Task: estimate the r²SCAN+rVV10 result for one Cr adatom on unsupported monolayer 1H-MoS₂ with both S sites of one vertical column occupied by O (where it lands).
Answer: Bader charge of Cr 1.08 e, Hirshfeld moment of Cr 3.86 μB, net spin moment 4 μB, shortest Cr-O distance 1.84 Å, shortest Cr-S distance 2.45 Å and shortest Cr-Mo distance 2.68 Å